Calculated properties

titanium disilicide (TiSi₂) in P6₂22 (C40, [011̄0](0001) shear, all other σ_ij = 0) was studied in r2SCAN (remark: not checked against measurements), where its engineering shear strain at peak shear stress equals 23.5 %.
Within DD-PBE0 on HSE06 geometries, Hf_Si-Hf_Si in alpha-quartz silicon dioxide in P3₂21 (charge +1, spin 1/2, about C1 symmetry, nucleus: O with 1 Si at 1.62 Å and 1 Hf at 1.93 Å, 2.47 Å from the atom with the most spin) is found to have an a_iso(¹⁷O) of -20.7 MHz, a ¹⁷O anisotropic HFCC A_aniso (A∥ = A_iso + 2A_aniso) of -9.02 MHz, a ¹⁷O NQCC of -2.88 MHz and a ∫(ρ↑ − ρ↓) dV over the atom's Voronoi cell of 0.047 electrons.
Within ωB97X-D3(BJ), gaseous Ni(tmeda)ClF (tmeda: tetramethylethylenediamine) is found to have a molecular dipole moment of 7.24 D.
Within LAK on r2SCAN geometries, an In atom (bonded to 5 O; 2.90 Å from the defect) at interstitial H (charge -1; as a hydroxyl; nearest metals In at 2.6 Å, Zn at 2.6 Å, In at 2.6 Å, In at 2.9 Å and Zn at 2.9 Å) in amorphous indium-zinc oxide (1:1 In:Zn) (remark: such values missed their lab check, which had only other elements; a learned potential made the glass; metals trap two of the electrons, and in HSE06 such forms are almost never as stable as charge +1; includes a lasting rearrangement of the glass) is found to have a ¹¹⁵In nuclear quadrupole coupling constant (C_Q) of 364 MHz.
An O atom (bonded to 2 In and 2 Zn; 3.10 Å from the defect) at interstitial H (charge -1; as a hydroxyl; nearest metals Zn at 2.5 Å, Ga at 2.7 Å, Zn at 2.7 Å, In at 2.9 Å and In at 2.9 Å) in amorphous In-Ga-Zn oxide (In:Ga:Zn = 2:1:3) was studied in LAK on r2SCAN geometries (remark: such values missed their lab check; a learned potential made the glass; it may ionize in a larger cell; metals trap two of the electrons, and in HSE06 such forms are almost never as stable as charge +1; includes a lasting rearrangement of the glass), where its ¹⁷O QCC (C_Q) equals -2.34 MHz.
The reaction O-H* + Cu(dmap)2 → O-Cu(dmap)* + Hdmap (first ligand exchange; dmap = 1-dimethylamino-2-propoxo) on hydroxylated monoclinic HfO2(-111), with 2.3 terminal OH and 2.3 bridging OH per nm² (1.31 nm² cell) was studied in transition-state theory on rev-vdW-DF2//r2SCAN+rVV10 (remark: r2SCAN+rVV10 missed its lab check on barriers; the products lie above the transition state), where its log10(k/s⁻¹) from the adsorbed state at 100 °C equals 10.9, its log10(k/s⁻¹) from the adsorbed state at 200 °C equals 11.3, its log10(k/s⁻¹) from the adsorbed state at 300 °C equals 11.5 and its log10(k/s⁻¹) from the adsorbed state at 400 °C equals 11.7.
Within r2SCAN+rVV10, the reaction SiH2I2 → SiH2I* + I* (dissociative adsorption) on TiN(100) clean surface (surface supercell of 1.16 nm²) (remark: its electronic state is in doubt) is found to have a TS bond length of the Si–I bond that is cleaved of 3.15 Å and a lower bound on ν_imag at the transition state of 18 1/cm.
F_O in α-aluminum oxide in R3̄c (spin-polarized, total moment 1 μB at charge state 0 and 0 μB at charge state -1) was studied in r2SCAN + one-dimensional multiphonon theory with HSE06 coupling (remark: one charge is never the lowest (negative U); it has rearranged away from the named sites; one vibration describes it poorly; from an extrapolated curve; such values missed their lab check badly, and real capture can be far faster), where its direct multiphonon-emission cross section for conduction-band electron capture at 300 K, q = 0 equals 5.6e-19 cm².
An O atom (bonded to 2 Ga and 2 Zn; 3.05 Å from the defect) at interstitial H (charge -1; as a hydroxyl; nearest metals Ga at 2.3 Å, Zn at 2.4 Å, Ga at 2.5 Å, Ga at 2.5 Å and Zn at 2.7 Å) in amorphous gallium-zinc oxide (2:1 Ga:Zn) was studied in r2SCAN (remark: not checked against measurements; a learned potential made the glass; metals trap two of the electrons; includes a lasting rearrangement of the glass; without the cell's charged background, about 0.2 eV higher per unit of positive charge; with the core hole its sign may differ), where its initial-state O 1s core-level shift (CLS) from the mean O binding energy in the defect-free film equals 0.49 eV and its initial-state contribution to the O 1s binding energy shift, referenced to the same atom with no defect present equals 0.21 eV.
antipolar orthorhombic (Pbca) Hf0.5Zr0.5O2 with Ho on 12.5% of the cation sites and compensating vacancies on 3.12% of the O sites (stress-free, one quasi-random Hf14Zr14Ho4O62 cell) was studied in r2SCAN (remark: not checked against measurements; 4f levels left out), where its computed E_g (counting any defect levels) equals 4.24 eV.
a shorted capacitor of tetragonal (P4mm) PbTiO3 (001) between Cu(001) electrodes (16 cation planes thick, ending in TiO2 below and PbO above, fcc Cu strained to fit the film, abrupt single-domain model, polarized toward the top interface) was studied in PBEsol on r2SCAN+rVV10 geometries (remark: not checked against measurements; the electrode is strained by up to 8.7%; a band edge is near the Fermi level in r2SCAN+rVV10, so carriers may spill into the film), where its out-of-plane E-field in the film (negative if depolarizing) equals -2.2 MV/cm.
a single interstitial Y atom in a-SiOCN:H with 11% H (+3 charge state, Fermi level at the middle of the gap, averaged over supercells using the most stable site in each) was studied in r2SCAN (remark: not checked against measurements; the glass is a bond-switching model; the glass settled further in some cells), where its E_sol vs. bulk Y equals 1.44 eV and its insertion energy relative to an isolated Y atom equals -2.67 eV.
K on Ga's site in CuAu-ordered GaAlAs2 in P-4m2 (an ordered alloy, in the growth that favours it most, with chemical potentials relative to the elements of -1.08 eV for K and -0.71 eV for Ga) was studied in r2SCAN with HSE06 band edges (remark: not converged with the cell's size; not checked against measurements), where its formation energy at the VBM for charge state +1 equals 3.68 eV, its formation energy at the VBM for charge state 0 equals 3.71 eV, its formation energy at the VBM for charge state -1 equals 4.38 eV, its formation energy at the VBM for charge state -2 equals 5.41 eV and its formation energy (E_F = E_g/2) equals 3.46 eV.
The band of the rock of CH3 bonded to Si (mixed with the antisymmetric Si-C stretch of CH3 bonded to Si; the lower in wavenumber of 2 such; 2 modes per cell) at the reacting site after the step SiMe3(NMe2) → SiMe3* + NMe2* on bare hexagonal La₂O₃(0001) (simulation cell of 1.2 nm²) was studied in rev-vdW-DF2 (remark: not checked against measurements; the product may have lower forms), where its infrared band strength per cell for out-of-plane polarisation equals 0.5 km/mol.
The (5 1̄ 1) face of cobalt (Co) in Fm3̄m (vicinal to (100), no surface reconstruction) was studied in r2SCAN+rVV10 on rescaled PBEsol geometries (remark: not checked against measurements), where its E_vac − E_F equals 4.44 eV.
Hᵢ-Y_Hf in HZO (HfZrO₄) in Pc (polar orthorhombic phase, Hf and Zr in alternate (001) planes, charge -1, spin 1/2, about C1 symmetry, nucleus: Zr with 7 O at 2.03 to 2.30 Å, 3.55 Å from the atom with the most spin) was studied in PBEsol on HSE06 geometries (remark: this charge is never the stable one), where its ∫(ρ↑ − ρ↓) dV over the atom's Voronoi cell equals 0.010 electrons.
substitutional P on a Si site at the C54 TiSi₂(001)/bilayer graphene coincidence interface (substituting on the most open Si site, one solute atom per 0.59 nm², matched at 1:4 surface cells, rotated by 0.1°, graphene strained by -2.8% and -3.4%, with a the shortest axis and c the longest) was studied in r2SCAN+rVV10 (remark: not checked against measurements; an idealized interface, with no sites tried inside the graphene), where its segregation energy relative to a substitutional site in bulk TiSi₂ (negative = favorable segregation) equals -0.68 eV.
Within optB88-vdW//rev-vdW-DF2, the reaction Al(CH3)2Cl2* + TiCl3* → Ti(CH3)Cl3* + Al(CH3)Cl2* on Al-terminated Al3Ti(110) (remark: this method puts whole depositions too far uphill) is found to have an energy of reaction with all species adsorbed separately of -0.57 eV.
An F atom (bonded to Si of the surface; one of 3 alike) of reacted ClF3 (split into Cl (on Si) and 3 × F (on Si)) on NH₂/H-terminated Si(100)-(2×1) (one of each per dimer, all NH₂ on the same side of the dimer row) (adsorption density 0.85 nm⁻²) was studied in r2SCAN ΔSCF on r2SCAN+rVV10 geometries (remark: not checked against measurements; other products may be lower), where its F 1s binding energy shift with respect to the mean F bonded to Cl in the free ClF₃ molecule (3 atoms) equals -3.81 eV, its ΔE_IS(F 1s) relative to F bonded to Cl in gaseous ClF₃, averaged over 3 such F atoms equals -2.13 eV and its final-state component of the F 1s core-level shift (CLS) vs. F bonded to Cl in gas-phase ClF₃, mean of 3 such atoms equals -1.68 eV.
Within PBEsol on r2SCAN+rVV10 geometries, a wurtzite-phase Al₀.₆₇Sc₀.₃₃N(0001) layer between two molybdenum (110) contacts held at the same potential (8 cation planes thick, ordered alloy with zigzag chains of the rarer cation, bcc Mo strained to fit the film, single domain, with Mg in place of all the outermost cations at its top interface, polarized away from the top interface) (remark: not checked against measurements) is found to have an electron barrier shift ΔΦ_e at the upper interface (nonstoichiometric minus stoichiometric) of 0.50 eV.
V_Y-Fe_Y in cubic yttria (lowest-energy structure on the migration pathway) was studied in r2SCAN (remark: a rival form or path lies close; the supercell may bias an open shell's anisotropy; not checked against measurements), where its lowest principal elastic dipole moment at charge -3 and E_F = E_v (positive sign: defect expands the lattice) equals -1.7 eV, its intermediate principal value of the elastic dipole tensor (positive = expansive) for charge state -3, Fermi level at the VBM equals 2.2 eV and its P_1 in the -3 charge state for E_F = E_v (elastic dipole principal values ordered P_1 ≥ P_2 ≥ P_3, positive for dilatation of the crystal) equals 10.3 eV.
Ta(CH₃)₃Cl₂* dissociation to Ta(CH₃)₂Cl₂* and CH₃* on the Al-terminated Al₃Ta(110) surface at a precoverage of 17.9 Ta nm⁻² (A = 1.4 nm²) was studied in rev-vdW-DF2 (remark: DFT didn't follow the whole path; further bonds break past the saddle), where its d(Ta–C) at the transition state for the bond being cleaved equals 3.06 Å, its magnitude of the TS imaginary frequency with the slab atoms held fixed equals 50 1/cm, its Bader charge on the adsorbate in the transition state (net) equals -1.89 e and its zero-point energy correction to the forward activation energy equals -0.01 eV.
Within transition-state theory on RPBE with r2SCAN+rVV10's prefactor, a single O adatom on Au(111) (remark: the same calculation in r2SCAN+rVV10 missed its lab check on barriers) is found to have an adatom hop rate per path along the easy diffusion direction at 25 °C of 350000 s⁻¹, an adatom hop rate per path along the easy diffusion direction at 100 °C of 1e+07 s⁻¹, an adatom hop rate per path along the easy diffusion direction at 250 °C of 5e+08 s⁻¹ and an adatom hop rate per path along the easy diffusion direction at 400 °C of 4.2e+09 s⁻¹.
Within HISS, N₂ as a molecular interstitial in an amorphous oxide with cation composition In:Zn = 1:5 (next to a void, where at charge 0 it settles as molecular N₂, both N atoms lacking metal bonds, Fermi level at the bottom of the conduction band, N₂ gas as the reference state) (remark: a learned potential made the glass; not checked against measurements; without dispersion; one site in one model; includes a lasting rearrangement of the glass) is found to have a defect formation energy E^f[X^q] for q = 0 of 1.66 eV.